Simulation summary

At the HSE06 level, Mn$_2$Pb$_2$S$_3$Te (#6) (remark: not the ground state; without LO-TO splitting) shows a top zone-centre optical mode of 316 cm-1.
According to GGA-PBEsol, AlAs$_6$In$_5$ (#162) has a calculated E$_{gap}$ of 0.00 eV.
According to HSE06, Ga$_2$Hf$_2$O$_7$ (#12) has an electron effective mass m* of 0.43 m_e.
According to LDA, CoLaSr (#63) has a heat of formation of -0.02 eV atom⁻¹.
According to r2SCAN+rVV10, CoCuNiTa (#47) (constrained to the TaRuNiCu lattice) has a density of states within about 0.2 eV of the Fermi energy of 1.225 states/eV per atom, a Fermi velocity averaged over the Fermi surface of 1.930 10⁵ m/s and a maximum spin magnetic moment on a single atom of 0.000 μ_B.
According to r2SCAN+SOC, AlRu$_3$Sc$_2$ (#65) has a V/N of 15.3 A^3/atom.
At the GGA-PBEsol level, Ba2Ga2TaNbO10 (P-1) (-1.2% biaxial strain in the (001) plane) shows a V/N of 14.1 A^3/atom.
According to r2SCAN+rVV10, NiTi$_2$W (#123) has a heat of formation of -0.19 eV atom⁻¹.